DFT results

[HSE06 hybrid DFT] vacancy on the Si site near the SiO2-on-4H-SiC(1-100) interface, 4H-SiC, 0.2 Å in from interface 2, bonding 3 C + 1 O (remark: one site in one model; one charge is only metastable; this method missed its lab check): thermodynamic transition level ε(-2/-3) relative to the 4H-SiC valence band maximum = 3.15 eV, -2/-3 ionization level below the CBM of 4H-SiC = -0.02 eV, E(-2/-3) − EV, with EV of amorphous SiO2 = 5.65 eV, depth of the (-2/-3) defect level below the conduction band edge of amorphous SiO2 = 1.82 eV, thermodynamic transition level ε(-3/-4) relative to the 4H-SiC valence band maximum = 3.70 eV, -3/-4 ionization level below the CBM of 4H-SiC = -0.57 eV